Simulation summary

We ran PBEsol on orthorhombic Ta$_2$O$_5$ (Pmm2, no. 25) (+0.5% uniaxial strain along [001]) and found that its calculated bandgap energy is 2.0 eV. Experimentally, unstrained Ta2O5 (phase not stated) has a band gap of 4.0 eV (approximate).
We ran GW (G₀W₀@PBEsol) on beta-CuBr and found that its calculated bandgap energy is 1.3 eV. Experimentally, CuBr (zinc blende, F-43m) has a band gap of 3.07 eV (0 K, direct).
We ran PBE+D3 on rhombohedral ZnAl (R$\bar{3}$m, no. 166) (+1% biaxial strain in the (0001) plane) and found that its calculated bandgap energy is 0.0 eV.
We ran PBEsol on cubic NaAu (Fd$\bar{3}$m, no. 227) (on the lattice of NaIn) and found that its calculated bandgap energy is 0.0 eV.